Formula & Symmetry & System & experiment & Method & Result \\
\hline
V2Pt3Zn & P4/mmm, tetragonal & under uniaxial strain of +0.75% in the [001] direction & - & HSE06 & lowest zone-center optical phonon frequency (negative if imaginary) 66.47 cm^-1 \\
ScHfN & P3m1, trigonal & - & - & PBEsol & lowest zone-center optical phonon frequency (negative if imaginary) 175.2 cm^-1 \\
InAl3As4 & Pmm2, orthorhombic & - & - & PBEsol & lowest zone-center optical phonon frequency (negative if imaginary) 58.54 cm^-1; lattice thermal conductivity (κxx + κyy + κzz)/3 at 300 K 20.01 W/(m K); κl,avg (300 K, no isotope scattering) 20.04 W/(m K) \\
ReSeTe & P3m1, trigonal & - & - & rVV10 & lowest zone-center optical phonon frequency (negative if imaginary) 90.93 cm^-1 \\
SrGeBr6 & Fm-3m & - & - & PBEsol & lowest zone-center optical phonon frequency (negative if imaginary) -41.64 cm^-1 \\
Ag5Sn & R32, rhombohedral & - & - & HSE12 & lowest zone-center optical phonon frequency (negative if imaginary) 65.36 cm^-1 \\
SrHOCl & P6_3mc, hexagonal & - & - & r²SCAN+D3(BJ) & lowest zone-center optical phonon frequency (negative if imaginary) 49.62 cm^-1; direction-averaged optical dielectric constant 2.655; static refractive index n(0) averaged over directions 1.629; ne − no -0.018 \\
InGa5Sb6 & P3m1, trigonal & - & - & PBEsol & lowest zone-center optical phonon frequency (negative if imaginary) 26.01 cm^-1 \\
AgInSnO4 & I-4, tetragonal & - & - & SevenNet-0 (machine-learned potential) & lowest zone-center optical phonon frequency (negative if imaginary) 43.63 cm^-1 \\
ZnTl2Se4 & P-42m, tetragonal & - & - & PET-OMAD-S (machine-learned potential) & lowest zone-center optical phonon frequency (negative if imaginary) 38.49 cm^-1; lattice thermal conductivity (κxx + κyy + κzz)/3 at 300 K 2.992 W/(m K); lattice thermal conductivity perpendicular to the c axis at 300 K 2.997 W/(m K); c-axis κ_lat at 300 K 2.982 W/(m K); κl,avg (300 K, no isotope scattering) 3.028 W/(m K) \\
YPtPdIn & F-43m, cubic & - & - & r2SCAN & lowest zone-center optical phonon frequency (negative if imaginary) 66.97 cm^-1 \\
Ga2AlNP2 & Imm2, orthorhombic & pressure: 2 GPa & - & PBEsol & lowest zone-center optical phonon frequency (negative if imaginary) 87.14 cm^-1; lattice thermal conductivity (κxx + κyy + κzz)/3 at 300 K 30.92 W/(m K); κl,avg (300 K, no isotope scattering) 31.66 W/(m K) \\
chalcopyrite silver gallium selenide & - & - & thermal conductivity 0.011 W/(cm K) (chalcopyrite, single crystal), thermal conductivity 1.1 W/(m K) (single crystal, in the basal plane), thermal conductivity 1 W/(m K) (single crystal, along c) & r2SCAN & lowest zone-center optical phonon frequency (negative if imaginary) 24.83 cm^-1; lattice thermal conductivity (κxx + κyy + κzz)/3 at 300 K 0.989 W/(m K); lattice thermal conductivity perpendicular to the c axis at 300 K 1.024 W/(m K); c-axis κ_lat at 300 K 0.918 W/(m K); κl,avg (300 K, no isotope scattering) 0.995 W/(m K) \\
Cu2ZnCdV2O8 & C2/m, monoclinic & +3% equibiaxial strain in (001) & - & PBEsol & lowest zone-center optical phonon frequency (negative if imaginary) 30.55 cm^-1; direction-averaged optical dielectric constant 6.375; static refractive index n(0) averaged over directions 2.525 \\
PbZrF6 (lead hexafluorozirconate) & Fm-3m, cubic & - & - & PET-MAD-S 1.6 (machine-learned potential) & lowest zone-center optical phonon frequency (negative if imaginary) 16.62 cm^-1 \\
In2GaAlAs4 & R3m, rhombohedral & - & - & PBEsol & lowest zone-center optical phonon frequency (negative if imaginary) 36.76 cm^-1; lattice thermal conductivity (κxx + κyy + κzz)/3 at 300 K 16.08 W/(m K); lattice thermal conductivity perpendicular to the c axis at 300 K 17.85 W/(m K); κl,avg (300 K, no isotope scattering) 16.13 W/(m K) \\